Relaxed structures from a DFT study of the In vacancy at the In core of the perfect 60° dislocation in InP (F-43m)

They can include metastable forms and reference structures, such as a clean host or a free molecule. Learned potentials proposed many of the starting structures, and made any amorphous part.

The defect in the dipole's cell (In287P288, charge -3), relaxed in r2SCAN:
575
Lattice="19.6787 -20.5315 -0.9592 23.5939 20.5315 0.4259 0 0 16.707" pbc="T T T"
P 25.824 -0.428 -0.326
In 28.209 0.473 -0.21
P 23.949 -3.829 -0.065
In 19.058 -2.972 -0.066
P 16.714 -3.881 0.043
In 26.366 -2.946 -0.046
P 21.716 -7.249 0.126
P 29.088 -7.174 0.137
In 24.125 -6.387 0.093
P 31.554 -3.555 0.105
P 21.496 -17.53 0.218
In 23.953 -16.654 0.208
P 24.127 -14.086 0.228
In 26.574 -13.247 0.231
P 26.639 -10.662 0.193
In 21.771 -9.81 0.204
In 29.075 -9.779 0.217
In 16.903 -6.422 0.212
In 31.511 -6.181 0.197
P 11.419 -0.629 0.242
In 16.746 -16.698 0.294
P 16.926 -14.137 0.349
In 19.318 -13.247 0.272
P 19.372 -10.687 0.267
In 14.605 -9.864 0.406
P 14.548 -7.328 0.414
In 34.146 -2.825 0.432
P 12.231 -10.74 0.542
In 12.062 -3.083 0.457
In 9.823 -6.62 0.648
P 42.122 -0.464 0.582
In 37.252 0.434 0.711
P 7.408 -7.332 0.773
P 9.803 -4.129 0.806
P 37.942 2.939 0.802
In 5.351 -2.931 0.937
P 34.726 -0.332 0.87
In 33.317 3.971 0.94
In 35.815 7.261 0.904
P 31.101 2.825 0.986
P 33.413 6.508 1.008
P 6.029 -0.442 1.145
In 1.294 0.467 1.106
In 31.012 10.678 1.114
In 8.563 0.387 1.168
P 9.205 2.903 1.197
In 28.661 7.358 1.191
P 28.61 9.888 1.216
In 11.791 3.615 1.279
In 26.487 3.859 1.349
P 11.769 6.262 1.256
P 26.309 6.418 1.299
In 14.186 7.221 1.32
P 14.204 9.834 1.257
P 21.483 9.813 1.343
In 16.643 10.683 1.325
In 23.884 10.691 1.31
P 16.723 13.261 1.33
In 26.341 14.152 1.304
P 16.858 2.958 1.443
P 19.115 6.39 1.381
In 21.525 7.248 1.368
P 23.947 13.251 1.35
In 19.168 14.101 1.369
P 19.395 16.659 1.438
P 26.539 16.705 1.401
In 21.846 17.546 1.444
P 14.923 -0.553 1.473
P 24.119 2.965 1.466
In 19.272 3.823 1.472
In 17.27 0.405 1.631
P 22.167 -0.457 1.718
P 29.787 -0.134 1.742
In 24.544 0.426 1.707
P 20.289 -3.846 2.042
In 22.677 -2.98 1.999
P 27.715 -3.751 2.059
In 15.502 -3.006 2.112
In 30.125 -2.65 2.099
P 25.386 -7.225 2.19
In 20.487 -6.397 2.207
In 27.81 -6.32 2.206
In 20.325 -16.66 2.312
In 22.927 -13.225 2.316
P 22.989 -10.659 2.292
P 30.275 -10.711 2.317
In 25.412 -9.796 2.273
P 18.108 -7.279 2.299
P 32.728 -7.147 2.302
P 17.911 -17.571 2.362
P 20.511 -14.1 2.352
In 15.761 -13.261 2.446
In 18.173 -9.83 2.358
P 15.794 -10.713 2.481
In 13.356 -6.487 2.515
In 35.2 -6.362 2.453
P 13.222 -3.963 2.523
P 35.387 -3.798 2.495
In 11.034 -9.93 2.644
In 37.891 -2.985 2.571
P 11.011 -7.414 2.717
P 38.55 -0.483 2.687
In 40.983 0.429 2.67
In 6.281 -6.443 2.879
In 8.771 -3.176 2.923
In 36.825 3.862 2.896
P 6.369 -3.905 3.006
P 34.444 3.084 3.016
In 30.012 3.888 3.021
P 36.976 6.407 2.977
In 33.535 0.638 3.075
In 32.225 7.334 3.1
P 2.431 -0.421 3.194
In 4.901 0.467 3.229
P 29.863 6.451 3.208
P 32.207 9.861 3.18
P 9.519 -0.732 3.288
P 5.465 2.998 3.254
In 7.978 3.803 3.28
P 8.098 6.389 3.283
In 10.564 7.202 3.331
In 27.444 10.725 3.319
In 13.003 10.771 3.33
In 13.556 0.26 3.437
P 13.135 2.844 3.391
P 27.675 2.975 3.421
P 15.449 6.374 3.425
In 25.124 7.271 3.39
P 17.858 9.813 3.42
P 25.064 9.829 3.391
In 20.28 10.67 3.433
P 27.476 13.267 3.382
In 22.774 14.117 3.447
In 15.555 3.786 3.5
In 22.915 3.836 3.54
P 22.736 6.395 3.46
In 17.876 7.237 3.461
P 20.358 13.236 3.457
P 23.002 16.674 3.526
In 25.42 17.594 3.5
In 28.184 0.428 3.606
P 20.523 2.97 3.579
P 18.55 -0.452 3.764
P 25.805 -0.45 3.803
In 20.932 0.426 3.776
P 23.947 -3.835 4.112
In 19.059 -2.97 4.11
In 26.367 -2.961 4.104
P 16.716 -3.878 4.219
P 31.616 -3.528 4.232
P 21.715 -7.25 4.301
P 29.103 -7.163 4.307
In 24.123 -6.391 4.264
P 21.499 -17.529 4.393
In 23.956 -16.652 4.384
P 24.13 -14.084 4.403
In 19.323 -13.243 4.445
In 26.577 -13.243 4.406
P 19.373 -10.684 4.442
P 26.644 -10.657 4.367
In 21.771 -9.81 4.378
In 29.08 -9.77 4.389
In 16.906 -6.418 4.387
In 31.531 -6.155 4.36
P 11.417 -0.632 4.418
In 16.757 -16.688 4.455
P 16.933 -14.131 4.521
In 14.613 -9.854 4.58
P 14.551 -7.32 4.59
In 12.06 -3.086 4.632
In 34.247 -2.815 4.587
P 12.238 -10.716 4.718
In 9.821 -6.625 4.822
P 42.119 -0.455 4.761
In 37.477 0.41 4.808
P 7.406 -7.34 4.947
P 35.082 -0.392 4.896
P 9.801 -4.133 4.981
P 37.968 2.947 4.955
In 5.35 -2.931 5.114
In 33.414 4.063 5.12
In 35.833 7.293 5.075
In 31.583 0.724 5.243
P 31.052 3.223 5.226
P 33.422 6.579 5.187
P 6.03 -0.442 5.323
In 8.563 0.388 5.345
In 1.294 0.468 5.285
In 28.69 7.294 5.309
In 31.01 10.668 5.282
P 9.205 2.903 5.374
P 11.769 6.262 5.432
P 14.204 9.835 5.433
P 28.621 9.838 5.375
In 11.791 3.616 5.456
In 26.496 3.854 5.484
P 26.319 6.409 5.468
In 14.186 7.222 5.496
In 21.525 7.249 5.544
P 21.482 9.814 5.521
In 16.642 10.685 5.502
In 23.883 10.691 5.485
P 16.72 13.263 5.506
P 23.946 13.252 5.528
In 19.164 14.104 5.549
In 26.339 14.156 5.481
P 14.924 -0.551 5.65
P 16.859 2.959 5.62
P 24.131 2.963 5.636
In 19.273 3.824 5.648
P 19.115 6.391 5.559
P 19.393 16.664 5.617
P 26.537 16.708 5.578
In 21.844 17.555 5.621
P 29.38 -0.395 5.804
In 17.27 0.407 5.809
P 22.194 -0.449 5.893
In 24.581 0.428 5.863
P 20.292 -3.841 6.219
P 27.705 -3.782 6.231
In 22.68 -2.976 6.172
In 30.158 -2.826 6.242
In 15.503 -3.003 6.289
In 25.412 -9.802 6.448
P 25.382 -7.232 6.364
In 20.491 -6.393 6.383
In 27.808 -6.348 6.376
P 17.917 -17.564 6.531
In 20.331 -16.658 6.487
P 20.513 -14.098 6.527
In 22.928 -13.226 6.492
P 22.989 -10.66 6.468
P 30.275 -10.711 6.491
In 18.179 -9.824 6.535
P 18.111 -7.274 6.476
P 32.729 -7.147 6.474
In 15.776 -13.25 6.619
In 35.201 -6.371 6.637
P 15.8 -10.704 6.656
In 13.358 -6.483 6.692
P 13.223 -3.959 6.699
P 35.396 -3.808 6.687
In 11.04 -9.919 6.823
In 37.895 -2.976 6.752
P 11.013 -7.405 6.894
P 38.592 -0.484 6.897
In 41.015 0.432 6.876
In 33.805 0.589 6.959
In 6.281 -6.446 7.053
In 8.772 -3.177 7.099
In 36.871 3.883 7.053
P 36.992 6.425 7.145
P 6.369 -3.907 7.182
P 34.501 3.089 7.176
In 29.928 4.005 7.331
In 32.24 7.363 7.29
P 2.429 -0.418 7.375
In 4.899 0.468 7.406
P 5.466 2.999 7.431
P 29.856 6.534 7.419
P 32.21 9.884 7.362
P 9.518 -0.731 7.466
In 7.978 3.803 7.457
P 8.098 6.389 7.459
In 10.564 7.202 7.507
In 27.452 10.708 7.472
In 13.002 10.769 7.505
P 27.478 13.255 7.549
In 13.557 0.261 7.614
P 13.135 2.846 7.568
P 27.64 3.007 7.616
P 15.449 6.374 7.601
P 22.74 6.394 7.633
In 17.876 7.238 7.638
In 25.129 7.266 7.56
P 17.858 9.813 7.597
P 25.068 9.824 7.564
In 20.28 10.671 7.61
P 20.357 13.237 7.635
In 22.773 14.119 7.624
In 15.556 3.787 7.677
In 22.92 3.835 7.71
P 23 16.677 7.703
In 25.418 17.597 7.678
P 20.528 2.971 7.753
P 18.557 -0.449 7.938
In 20.941 0.427 7.946
In 28.178 0.505 7.853
P 25.823 -0.446 7.989
P 23.952 -3.831 8.287
In 19.061 -2.968 8.286
In 26.372 -2.965 8.278
In 24.127 -6.39 8.44
P 16.717 -3.875 8.396
P 31.589 -3.551 8.427
P 26.641 -10.661 8.545
P 21.718 -7.247 8.478
P 29.096 -7.176 8.486
In 31.526 -6.191 8.538
P 21.501 -17.527 8.571
In 16.772 -16.687 8.628
In 23.957 -16.653 8.563
P 24.129 -14.084 8.581
In 19.328 -13.241 8.621
In 26.576 -13.246 8.584
P 19.376 -10.682 8.619
In 21.774 -9.808 8.555
In 29.079 -9.782 8.567
In 16.908 -6.416 8.564
P 11.417 -0.629 8.596
P 16.937 -14.128 8.697
In 14.616 -9.852 8.756
P 14.552 -7.318 8.767
In 12.061 -3.083 8.81
In 34.214 -2.857 8.761
P 12.24 -10.716 8.895
In 9.823 -6.62 9.001
P 42.137 -0.461 8.963
P 34.962 -0.378 9.021
In 37.422 0.431 8.956
P 7.407 -7.331 9.126
P 37.975 2.955 9.126
P 9.803 -4.128 9.159
In 35.843 7.292 9.246
In 5.348 -2.931 9.29
In 33.447 4.051 9.27
P 31.071 3.235 9.448
P 33.431 6.567 9.362
P 6.022 -0.441 9.503
In 8.557 0.387 9.522
In 1.304 0.47 9.475
In 28.664 7.346 9.513
In 31.012 10.68 9.466
P 9.203 2.903 9.551
In 11.79 3.615 9.633
P 11.768 6.262 9.609
P 14.204 9.834 9.609
P 28.613 9.877 9.56
In 26.341 14.151 9.649
In 26.467 3.863 9.705
P 19.117 6.392 9.735
P 26.312 6.416 9.653
In 14.185 7.221 9.673
In 21.527 7.249 9.72
P 21.485 9.814 9.697
In 16.643 10.68 9.682
In 23.886 10.69 9.659
P 16.724 13.258 9.688
P 23.946 13.251 9.703
In 19.167 14.103 9.729
P 14.928 -0.549 9.826
P 16.863 2.96 9.796
P 24.114 2.958 9.819
In 19.278 3.825 9.824
P 19.395 16.662 9.798
P 26.536 16.704 9.753
In 21.846 17.552 9.801
In 17.275 0.408 9.985
In 24.574 0.425 10.044
P 22.191 -0.453 10.069
P 29.321 -0.409 10.051
In 31.435 0.872 10.252
P 20.293 -3.841 10.395
P 27.692 -3.788 10.415
In 22.681 -2.979 10.35
P 25.378 -7.233 10.543
In 15.504 -3.001 10.466
In 30.141 -2.864 10.452
P 22.988 -10.66 10.646
In 25.411 -9.805 10.626
In 20.492 -6.392 10.56
In 27.805 -6.359 10.557
P 17.915 -17.569 10.709
In 20.329 -16.66 10.665
P 20.512 -14.099 10.705
In 22.927 -13.227 10.67
P 30.274 -10.714 10.671
In 18.183 -9.821 10.712
P 18.112 -7.272 10.652
P 32.727 -7.15 10.657
In 15.787 -13.242 10.798
P 15.803 -10.698 10.833
In 35.2 -6.372 10.812
In 13.36 -6.481 10.869
P 13.224 -3.957 10.876
P 35.387 -3.801 10.865
In 37.895 -2.98 10.93
In 11.043 -9.917 11.001
In 40.974 0.432 11.044
P 11.014 -7.404 11.071
P 38.525 -0.469 11.061
In 6.282 -6.442 11.232
In 34.011 0.667 11.173
In 36.918 3.905 11.234
In 8.772 -3.175 11.276
P 36.999 6.441 11.324
P 6.37 -3.904 11.358
P 34.531 3.158 11.361
In 32.251 7.361 11.471
P 32.214 9.883 11.538
P 9.52 -0.731 11.64
P 2.425 -0.421 11.566
In 4.895 0.467 11.591
P 5.462 2.998 11.611
In 7.976 3.802 11.636
In 29.916 4.057 11.56
P 8.096 6.388 11.638
P 29.852 6.573 11.602
P 13.136 2.846 11.743
In 10.563 7.199 11.685
In 25.122 7.269 11.747
P 25.065 9.827 11.741
In 27.442 10.728 11.66
In 13.003 10.764 11.683
P 27.476 13.269 11.727
In 13.559 0.262 11.789
P 27.643 3.012 11.811
P 15.45 6.375 11.777
P 22.736 6.392 11.812
In 17.877 7.238 11.815
P 17.859 9.814 11.777
In 20.282 10.672 11.787
P 20.358 13.238 11.815
In 22.775 14.118 11.802
P 20.527 2.969 11.933
In 15.557 3.787 11.852
In 22.918 3.834 11.903
P 22.998 16.677 11.885
In 25.418 17.593 11.854
P 18.561 -0.449 12.116
In 20.946 0.426 12.129
In 28.121 0.505 12.138
P 25.785 -0.457 12.184
P 23.946 -3.835 12.466
In 19.062 -2.968 12.464
In 26.367 -2.971 12.474
In 24.124 -6.393 12.621
P 16.718 -3.875 12.572
P 31.576 -3.555 12.618
In 23.948 -16.656 12.742
P 26.639 -10.663 12.723
In 21.773 -9.809 12.733
In 29.076 -9.785 12.747
P 21.715 -7.249 12.656
P 29.091 -7.177 12.667
In 16.908 -6.416 12.741
In 31.52 -6.198 12.724
P 21.488 -17.531 12.753
In 16.778 -16.688 12.809
P 24.125 -14.087 12.759
In 19.327 -13.242 12.8
In 26.573 -13.249 12.762
P 19.374 -10.682 12.797
P 11.418 -0.629 12.769
P 16.937 -14.129 12.877
In 14.616 -9.852 12.934
P 14.553 -7.318 12.944
In 34.2 -2.873 12.949
In 12.062 -3.083 12.987
P 12.24 -10.717 13.073
P 42.079 -0.449 13.148
In 9.824 -6.621 13.179
In 37.413 0.429 13.167
P 7.408 -7.332 13.302
P 9.803 -4.129 13.336
P 34.946 -0.397 13.255
P 37.982 2.951 13.311
In 35.839 7.29 13.43
In 5.351 -2.931 13.467
In 33.427 4.043 13.484
P 33.429 6.563 13.546
In 31.013 10.677 13.645
P 6.034 -0.443 13.678
In 8.566 0.388 13.698
In 1.268 0.467 13.654
P 9.206 2.904 13.728
P 31.053 3.247 13.652
In 28.652 7.357 13.705
P 28.61 9.888 13.738
In 11.792 3.616 13.81
P 11.769 6.263 13.786
P 26.308 6.414 13.833
P 14.205 9.835 13.788
In 23.885 10.69 13.837
In 26.341 14.154 13.831
In 26.491 3.86 13.928
P 19.115 6.389 13.911
In 14.187 7.221 13.85
In 21.525 7.247 13.899
P 21.485 9.812 13.872
In 16.643 10.688 13.86
P 23.949 13.25 13.879
P 16.718 13.27 13.87
In 19.164 14.109 13.906
P 26.54 16.705 13.929
P 14.925 -0.552 14.001
P 16.858 2.958 13.972
P 24.126 2.965 14.003
In 19.272 3.823 14.001
P 19.384 16.672 13.983
In 21.838 17.555 13.981
In 17.271 0.406 14.159
P 22.195 -0.447 14.255
P 29.299 -0.39 14.297
In 24.581 0.434 14.261
In 22.68 -2.975 14.532
P 20.292 -3.84 14.572
P 27.693 -3.779 14.6
In 15.504 -3.003 14.643
P 25.377 -7.232 14.722
In 20.491 -6.392 14.739
In 27.802 -6.349 14.739
In 30.143 -2.838 14.655
In 31.354 0.947 14.685
In 20.315 -16.664 14.848
In 22.923 -13.229 14.848
P 22.986 -10.662 14.823
P 30.274 -10.713 14.849
In 25.409 -9.804 14.805
P 18.112 -7.272 14.83
P 32.723 -7.147 14.841
P 17.894 -17.574 14.901
P 20.506 -14.103 14.885
In 18.181 -9.822 14.89
In 15.784 -13.243 14.977
P 15.801 -10.7 15.012
In 13.361 -6.482 15.046
In 35.193 -6.358 14.997
P 13.223 -3.958 15.053
P 35.365 -3.782 15.066
In 37.875 -2.972 15.117
In 11.045 -9.918 15.18
P 11.016 -7.405 15.249
In 40.916 0.431 15.247
P 38.441 -0.452 15.306
In 6.282 -6.443 15.409
In 33.964 0.68 15.405
In 36.92 3.905 15.419
P 6.371 -3.905 15.536
In 8.773 -3.175 15.453
P 34.545 3.155 15.547
P 36.998 6.439 15.504
P 2.432 -0.423 15.724
In 32.248 7.363 15.658
P 32.217 9.885 15.716
P 9.521 -0.731 15.819
In 4.901 0.466 15.758
P 5.464 2.998 15.785
In 7.977 3.802 15.811
In 29.984 4.086 15.848
P 8.097 6.388 15.814
P 29.846 6.598 15.784
In 27.442 10.726 15.844
P 13.135 2.845 15.921
In 10.564 7.2 15.862
In 25.122 7.274 15.927
P 17.86 9.812 15.95
P 25.064 9.83 15.92
In 13.002 10.767 15.861
P 27.476 13.269 15.908
In 13.559 0.261 15.966
P 27.692 2.994 15.993
In 15.556 3.786 16.03
P 15.449 6.374 15.955
P 22.735 6.394 15.989
In 17.876 7.237 15.991
In 20.282 10.669 15.962
P 20.361 13.234 15.985
In 22.777 14.115 15.975
In 25.421 17.591 16.03
P 20.521 2.969 16.108
In 22.913 3.835 16.078
P 23.003 16.673 16.054
P 18.548 -0.454 16.291
In 20.929 0.425 16.302
